orthorhombic Li3Sc4Ni4Zn3Sb7 (Imm2), gap: HSE06, wavelength: 193, thickness: 500
functional: r²SCAN with independent particles and HSE06's gap, where absorption reaches 1 per μm
remark: by direct transitions alone, 0.56 eV above the indirect gap
optical absorption edge taken at α = 1 μm⁻¹: 0.77 eV

tetragonal Ga2Se5 (I4/m)
functional: r²SCAN with independent particles and HSE06's gap, where absorption reaches 1 per μm
remark: by direct transitions alone, 0.12 eV above the indirect gap
optical absorption edge taken at α = 1 μm⁻¹: 2.31 eV

tetragonal Ba2PrAsS2 (I4/mmm)
functional: r²SCAN+rVV10 with independent particles and HSE06's gap, where absorption reaches 1 per μm
remark: by direct transitions alone, 0.06 eV above the indirect gap
optical absorption edge taken at α = 1 μm⁻¹: 0.56 eV

tetragonal ordered In1.2Ga0.8Te5 (I-4)
functional: an independent-particle absorption spectrum (r²SCAN+rVV10, shifted to HSE06's gap)
optical absorption edge taken at α = 1 μm⁻¹: 1.58 eV
long-wavelength birefringence in the independent-particle approximation: 0.732
spread of the absorption onset energy E_onset between polarisations: 0.36 eV
zero-frequency IPA refractive index n(0): 3.60
high-frequency dielectric constant ε∞ in the independent-particle approximation: 12.99
theoretical maximum solar cell efficiency for a film 50 nm thick: 18.1 %

rhombohedral Lu2ZnS4 (R-3m), gap: HSE06, wavelength: 400, thickness: 500
functional: r²SCAN with independent particles and HSE06's gap, where absorption reaches 1 per μm
remark: 1.21 eV above the gap
optical absorption edge taken at α = 1 μm⁻¹: 3.32 eV

Zn2TiGeN4 (Pc), gap: HSE06, wavelength: 589, thickness: 500
functional: r²SCAN with independent particles and HSE06's gap, where absorption reaches 1 per μm
remark: by direct transitions alone, 0.30 eV above the indirect gap
optical absorption edge taken at α = 1 μm⁻¹: 4.35 eV

hexagonal copper(II) oxide (P6222)
functional: r²SCAN+U with independent particles and r²SCAN+U's gap, where absorption reaches 1 per μm
remark: by direct transitions alone, 0.33 eV above the indirect gap
optical absorption edge taken at α = 1 μm⁻¹: 1.44 eV

tetragonal NbBO4 (I41/amd), gap: HSE06, wavelength: 400, thickness: 500
functional: r²SCAN with independent particles and HSE06's gap, where absorption reaches 1 per μm
remark: by direct transitions alone, 0.21 eV above the indirect gap
optical absorption edge taken at α = 1 μm⁻¹: 4.45 eV

tetragonal Ga2SnTe4 (I422)
functional: an independent-particle absorption spectrum (r²SCAN+rVV10, shifted to HSE06's gap)
remark: by direct transitions alone, 0.18 eV above the indirect gap
optical absorption edge taken at α = 1 μm⁻¹: 1.38 eV

triclinic TiTaV2O5N (P1)
functional: r²SCAN+U with independent particles and r²SCAN+U's gap, where absorption reaches 1 per μm
remark: by direct transitions alone, 0.13 eV above the indirect gap
optical absorption edge taken at α = 1 μm⁻¹: 1.19 eV

LiGa2AlTe3 (P2/c)
functional: r²SCAN+rVV10 with independent particles and HSE06's gap, where absorption reaches 1 per μm
remark: 0.53 eV above the gap
optical absorption edge taken at α = 1 μm⁻¹: 1.26 eV

monoclinic CuSbTeSe (P21/m)
functional: r²SCAN with independent particles and HSE06's gap, where absorption reaches 1 per μm
remark: by direct transitions alone, 0.23 eV above the indirect gap
optical absorption edge taken at α = 1 μm⁻¹: 1.17 eV

tetragonal MgTiVO4 (P4122)
functional: r²SCAN+U with independent particles and r²SCAN+U's gap, where absorption reaches 1 per μm
optical absorption edge taken at α = 1 μm⁻¹: 1.14 eV

trigonal LiCa3Mg5P5S (P3m1)
functional: r²SCAN with independent particles and G0W0's gap, where absorption reaches 1 per μm
remark: by direct transitions alone, 0.91 eV above the indirect gap
optical absorption edge taken at α = 1 μm⁻¹: 3.49 eV

Pb4La4Ti7O24 (P3), gap: own, wavelength: 775, thickness: 500
functional: r²SCAN with independent particles and r²SCANh's gap, where absorption reaches 1 per μm
optical absorption edge taken at α = 1 μm⁻¹: 3.49 eV

monoclinic lanthanum nickel manganite, gap: own, wavelength: 413, thickness: 200
functional: r²SCAN+U with independent particles and r²SCAN+U's gap, where absorption reaches 1 per μm
remark: by direct transitions alone, 0.59 eV above the indirect gap
optical absorption edge taken at α = 1 μm⁻¹: 2.38 eV

tetragonal Tl4CdNb2O8 (P-4)
functional: r²SCAN with independent particles and HSE06's gap, where absorption reaches 1 per μm
remark: by direct transitions alone, 0.23 eV above the indirect gap
optical absorption edge taken at α = 1 μm⁻¹: 2.96 eV

monoclinic KSbP2S6 (P21)
functional: an independent-particle absorption spectrum (r²SCAN+rVV10, shifted to HSE06's gap)
optical absorption edge taken at α = 1 μm⁻¹: 3.30 eV
long-wavelength birefringence in the independent-particle approximation: 0.167
spread of the absorption onset energy E_onset between polarisations: 0.09 eV
zero-frequency IPA refractive index n(0): 2.45
high-frequency dielectric constant ε∞ in the independent-particle approximation: 6.00
calculated energy of the absorption threshold above the fundamental gap: 0.20 eV

Ga6Se5S4 (Pmmn)
functional: r²SCAN with independent particles and HSE06's gap, where absorption reaches 1 per μm
remark: by direct transitions alone, 0.49 eV above the indirect gap
optical absorption edge taken at α = 1 μm⁻¹: 2.31 eV

FeGaRh2O6 (R3)
functional: r²SCAN+U with independent particles and r²SCAN+U's gap, where absorption reaches 1 per μm
remark: by direct transitions alone, 0.08 eV above the indirect gap
optical absorption edge taken at α = 1 μm⁻¹: 1.37 eV

monoclinic Fe5O6 (P21), gap: HSE06, wavelength: 589, thickness: 30
functional: r²SCAN+U with independent particles and HSE06's gap, where absorption reaches 1 per μm
optical absorption edge taken at α = 1 μm⁻¹: 1.84 eV

monoclinic ordered InSe0.25S0.75 (Cc), gap: HSE06, wavelength: 633, thickness: 500
functional: r²SCAN with independent particles and HSE06's gap, where absorption reaches 1 per μm
remark: by direct transitions alone, 0.12 eV above the indirect gap
optical absorption edge taken at α = 1 μm⁻¹: 2.37 eV

trigonal ZnGa4Se5 (P3m1)
functional: r²SCAN with independent particles and HSE06's gap, where absorption reaches 1 per μm
optical absorption edge taken at α = 1 μm⁻¹: 1.26 eV

rhombohedral AlCr12Rh7O48 (R3), gap: HSE06, wavelength: 589, thickness: 30
functional: r²SCAN+U with independent particles and HSE06's gap, where absorption reaches 1 per μm
remark: by direct transitions alone, 0.04 eV above the indirect gap
optical absorption edge taken at α = 1 μm⁻¹: 2.29 eV